Simulation summary

## a-InGaO (In:Ga = 2:1), O atom (of those within 4 Å) whose 1s level changes most at an O vacancy (charge 0)
LAK with a full core hole on r2SCAN geometries results
remark: such values missed their lab check; a learned potential made the glass; some sites may ionize in a larger cell; some sites aren't minima in HSE06; some sites include a lasting rearrangement of the glass
mean E_onset at the O K edge (8 sites bonded to 3 In + 1 Ga, threshold 0.25 Mb, broadening 1 eV, calibrated to expt. ZnO peak): 531.50 eV
onset energy E_onset of the O K absorption edge at 0.25 Mb (average of the 3 sites with a first coordination shell of 4 In, 1 eV broadening, calibrated against the measured ZnO peak): 531.14 eV
mean E_onset at the O K edge (5 sites bonded to 1 In + 2 Ga, threshold 0.25 Mb, broadening 1 eV, calibrated to expt. ZnO peak): 532.09 eV
29-site mean of the normalised first moment M1/M0 of the O K-edge XAS (528–548 eV integration window, 1 eV broadening, calibrated against the measured ZnO peak): 538.41 eV
min E_centroid across 29 sites for O K-edge XAS (528–548 eV, 1 eV broadening, calibrated on the measured ZnO peak): 537.65 eV
centre of gravity of the oxygen K-edge X-ray absorption from 528 to 548 eV, with 1 eV broadening and the energy scale set by the measured ZnO peak, largest of 29 site values: 538.86 eV

## In-Ga-Zn oxide (amorphous, 3:2:1 metal atomic ratio), O atom (neighbours Ga at 1.81 Å (which has 4 O), Zn at 1.92 Å (4 O), In at 2.07 Å (5 O)), sample 2, generated by quenching, no defect introduced, smeared by 1 eV, energy axis anchored to the peak position measured for ZnO
LAK with a full core hole on r2SCAN geometries results
remark: such values missed their lab check; a learned potential made the glass
leading-edge position of the O K-edge XAS at σ_abs = 0.25 Mb: 532.12 eV
centroid energy of the O K-edge absorption spectrum between 528 and 548 eV: 538.86 eV
photon energy of the 1st of 3 absorption maxima at the oxygen K edge: 534.8 eV
energy of the 2nd of 3 peaks in the O K-edge XANES: 537.7 eV
O K-edge XANES peak position (peak 3 of 3): 546.5 eV